{"formula": "oxidation of the Si-Si bond of Si(SiH₃)₃-SiH₃ (Si cluster model) by peracetic acid(aq) with HF(aq)", "case": "3 additional explicit water molecules, 1 M preassociated etchant, stepwise oxidation", "xc": "ωB97M-V/SMD//B3LYP-D4", "remark": "this method missed its lab check", "electronic energy of the reactant complex relative to the separated reactants [kJ/mol]": -30.9, "electronic energy of the first transition state relative to the separated reactants (Si-O forms and H transfer) [kJ/mol]": 57.3, "electronic energy of the intermediate relative to the separated reactants (with the bond whole) [kJ/mol]": 40.4, "electronic energy of the second transition state relative to the separated reactants (Si-O forms, Si-Si breaks, O-O breaks and H transfer) [kJ/mol]": 53.6, "electronic energy of the product complex relative to the separated reactants [kJ/mol]": -507.6}
{"formula": "the reaction Al(CH3)3* + RuF5* → Al(CH3)3F* + RuF4* on Ru(0001)", "xc": "rev-vdW-DF2", "remark": "this method missed its lab check; a lower path, on which other bonds change too, may exist; the barrier may be far too high, as the top wasn't joined to the reactant; no saddle, as the path falls straight to the products; further bonds break past the saddle", "energy of the proposed path's top above the separately adsorbed reactants [eV]": 0.43}
{"formula": "amorphous phase of In-Ga-Zn-O with 1:3:6 cation stoichiometry", "case": "Ga atom (neighbours O at 1.82, 1.85 and 1.90 Å; H at 1.64 Å; nearest metal Ga at 3.03 Å; 1.64 Å from the defect) at an O vacancy holding one H (charge -1; as H on metal; the missing O was bonded to 1 Ga and 2 Zn; nearest metals Ga at 1.8 Å, Zn at 1.9 Å, Zn at 2.5 Å, Ga at 2.9 Å and Zn at 3.4 Å)", "xc": "r²SCAN", "remark": "not checked against measurements; a learned potential made the glass; it may ionize in a larger cell; metals trap two of the electrons, and in HSE06 such forms are almost never as stable as charge +1; without the cell's charged background, about 0.2 eV higher per unit of positive charge; with the core hole its sign may differ", "initial-state Ga 1s binding-energy shift (relative to its element's mean in the defect-free film) [eV]": -0.01, "initial-state Ga 1s binding-energy shift (relative to the same atom without the defect) [eV]": 0.59}
{"formula": "elementary step HCOOH* + O* ⟶ HCOO* + OH* on O-precovered Mo(110) at 6.2 O per nm²", "case": "A = 1.12 nm²", "xc": "r²SCAN+rVV10//rev-vdW-DF2", "remark": "not checked against measurements", "reaction energy (each species adsorbed separately) [eV]": -0.32}
{"formula": "bare Pd(111)", "case": "ordered monolayer of the phosphonic acid C4H11O3P (R-PO(OH)2 → RPO3H* + ½ H2, R = butyl)", "xc": "r²SCAN+rVV10 on rev-vdW-DF2 geometries", "remark": "not checked against measurements; r2SCAN+rVV10's magnetism here may be an artefact; a small difference, which magnifies errors", "reaction energy per added molecule (on going from 3.81 to 4.36 per nm², negative if favourable) [eV]": -0.8, "reaction energy per added molecule (on going from 4.36 to 5.09 per nm², negative if favourable) [eV]": -1.0}
{"formula": "GaN (gallium mononitride)", "case": "nearest-neighbor Al_Ga–Fᵢ pair, q = 0, S = 1/2, approximate Cs symmetry", "xc": "r²SCAN on HSE06 geometries", "remark": "this charge is never the stable one", "net spin on all the Al atoms [electrons]": 0.00, "net spin on all the F atoms [electrons]": 0.08, "net spin on all the Ga atoms [electrons]": -0.01, "net spin on all the N atoms [electrons]": 0.93}
{"formula": "unsupported (001) nanosheet of 5 cation layers taken from the θ polymorph of Al₂O₃ (C2/m)", "case": "indexing cell: 11.8 × 2.9 × 5.6 Å, adsorbates: none", "xc": "r²SCAN+rVV10", "remark": "the same calculation in HSE06 missed its lab check; the k-mesh can miss a band edge", "ionisation energy (from the bulk band edge, face with the higher vacuum level) [eV]": 10.13}
{"formula": "bare monoclinic WO3(001)", "case": "reaction N2H4 → NHNH2* + H* (dissociative adsorption), 1.08 nm² cell", "xc": "rev-vdW-DF2//r²SCAN+rVV10", "remark": "not checked against measurements", "adsorption energy before reaction (negative if bound) [eV]": -1.50}
{"formula": "Mo diffusion in fcc Rh along the Σ3 (112) symmetric tilt grain boundary with tilt axis [11̄0]", "xc": "PBEsol", "remark": "the same calculation in r2SCAN missed its lab check", "migration barrier of the pair of substitutional Mo and a vacancy on Rh sites (along [1-10]) [eV]": 1.28, "migration barrier of the pair of substitutional Mo and a vacancy on Rh sites (along [11-1]) [eV]": 1.37, "migration barrier of the Mo interstitial or interstitialcy (along [1-10]) [eV]": 0.77, "migration barrier of the Mo interstitial or interstitialcy (along [11-1]) [eV]": 0.80}
{"formula": "Mg,Nb-codoped polar orthorhombic ZrO₂ (Pca2₁) with 6.25% Mg and 12.5% Nb on the cation sites", "case": "zero pressure, one Zr₂₆Nb₄Mg₂O₆₄ SQS", "xc": "r²SCAN+rVV10", "effective coordination number of O": 3.3, "mean bond length of O [Å]": 2.123}
{"formula": "4H-SiC(112̄0) with all other surface sites terminated by H", "case": "reaction SiH2(g) + CH3* → CH2(SiH3)* (insertion in a surface bond) at a surface Si atom, hydrogen attached to an adjacent carbon atom, in-plane cell area 1.07 nm²", "xc": "r²SCAN+rVV10", "zero-point correction to the activation barrier (from the adsorbed state) [eV]": -0.06, "zero-point correction to the transition-state energy (relative to the separated reactants) [eV]": 0.01, "zero-point correction to the adsorption energy before reaction [eV]": 0.07, "zero-point correction to the reaction energy (from the separated reactants to the product) [eV]": 0.10}
{"formula": "Si(110) covered with hydrogen except at the reacting site", "case": "band of the Si-H stretch of SiH bonded to three Si (2 modes per cell) beside the reacting site before the step Ga(CH3)3(g) → Ga(CH3)2* + CH3* (at two bonded surface atoms (bare Si and bare Si)), simulation cell of 1.3 nm²", "xc": "rev-vdW-DF2", "mean length of the stretching bonds [Å]": 1.506}